{"compound": "BiLaCaSrO6", "space_group": "#4", "method": "r²SCAN+rVV10", "net spin moment [μB per atom]": 0.0}
{"compound": "zinc-blende Ge0.5Si0.5", "method": "r²SCAN, without spin-orbit coupling, over all directions", "electron band mass [m_0]": 0.29}
{"compound": "Pt2Ta", "space_group": "#63", "method": "r2SCAN meta-GGA", "√⟨v_F²⟩ [10⁵ m/s]": 5.74, "plasma frequency along the a axis [eV]": 3.89, "intraband plasma frequency for b-axis polarisation [eV]": 4.42, "intraband plasma frequency for c-axis polarisation [eV]": 4.66}
{"compound": "Ru5Rh3", "space_group": "Pmm2", "method": "r²SCAN+rVV10", "volume [Å^3/atom]": 13}
{"compound": "Zr2CoSi2", "space_group": "C2/m", "method": "r2SCAN meta-GGA", "volume [Å^3/atom]": 16}
{"compound": "InNaTe2", "space_group": "#140", "method": "r2SCAN meta-GGA", "net spin moment [μB per atom]": 0.0}
{"compound": "Zn2MgTe3", "space_group": "#9", "method": "DD-RSH-CAM with spin-orbit coupling", "calculated excess of the smallest direct bandgap over the fundamental bandgap at the DD-RSH-CAM level [eV]": 0.00}
{"compound": "Ti3TlS6", "space_group": "#164", "method": "r2SCAN meta-GGA", "E_form [eV per atom]": -1.4}
{"compound": "Ca3Na2I8", "space_group": "#12", "method": "HSE06 hybrid DFT", "calculated band-gap energy [eV]": 4.9}
{"compound": "SnCu2BaSe4", "space_group": "#40", "method": "r²SCAN+rVV10", "density [g/cm3]": 5.56, "formation energy with respect to competing phases [meV per atom]": 4, "cohesive energy (E_coh) [eV per atom]": 3.97, "measured": "density = 5.555 g/cm³ (orthorhombic, X-ray density)"}
{"compound": "CrHoO3", "space_group": "#62", "method": "Boltzmann equation in r²SCAN", "coherence fraction κ_C/(κ_P + κ_C) at room temperature from r2SCAN BTE calculations [%]": 3.66, "⟨Γ/ω⟩ (phonon BTE, r2SCAN, 300 K) [%]": 1.42}
{"compound": "cubic diamond (C)", "method": "r2SCAN meta-GGA", "E_form [eV per atom]": 0.1, "measured": "formation enthalpy = 1.8 kJ/mol (diamond, 298.15 K, relative to graphite)"}